1. Heusler InPd2Sc(110) surface in Fm-3m, 4.6 Å slab: HSE calculated Eg 0.00 eV